aqueous reaction with reactants H2O2 and GeF2(SiH3)2 and products H2O and GeF2(SiH3)(OSiH3), undissociated species, c = 1 mol/L, pure H2O as implicit solvent only; LC-ωPBE-D3(BJ)/SMD//B3LYP-D4 (remark: checked against only a few measurements); Gibbs free energy of reaction at 25 °C: -443.6 kJ mol⁻¹
α-cristobalite SiO2(101) slab with single (Q3) silanols at a coverage of 4.9 nm⁻², C atom (in C4H10AlO4; bonded to H, O and 2 C) of the adsorbed product of the step O-AlMe(OiPr)* + O3 → O-Al(OiPr)(OOOMe)* (earlier: AlMe2(OiPr) monomer binds at O-H and loses Me as CH4), areal coverage of 0.61 per square nanometer; r2SCAN ΔSCF on r2SCAN+rVV10 geometries (remark: not checked against measurements; the product may have lower forms); C 1s binding energy shift relative to C bonded to H, O and 2 C in gas-phase AlMe2(OiPr): 0.05 eV; initial-state part of the C 1s shift (relative to C bonded to H, O and 2 C in gaseous AlMe2(OiPr)): 0.65 eV; final-state (screening) part of the C 1s shift (relative to C bonded to H, O and 2 C in gaseous AlMe2(OiPr)): -0.60 eV
a shorted capacitor of tetragonal (P4mm) BaTiO3 (001) between Ir-ended IrAl(001) electrodes, 16 cation planes thick, ending in TiO2 below and BaO above, CsCl-type IrAl strained to fit the film, abrupt single-domain model, polarized toward the top interface, planes counted from the interface that the polarization points away from; r2SCAN+rVV10 (remark: not checked against measurements; the electrode is strained by up to 6.2%); polar cation–anion offset (out of plane, cation plane no. 13): 0.15 angstrom; polar cation–anion offset (out of plane, cation plane no. 14): 0.15 angstrom; polar cation–anion offset (out of plane, cation plane no. 15): 0.15 angstrom; polar cation–anion offset (out of plane, cation plane no. 16): 0.17 angstrom
gas-phase reaction Ni(tmeda)Cl2 → NiCl2 + tmeda, tmeda: tetramethylethylenediamine; CCSD(T)//PBE0-D3(BJ) (remark: not checked against measurements; the program warned about an electronic state); reaction enthalpy at 298 K: 273.7 kJ mol⁻¹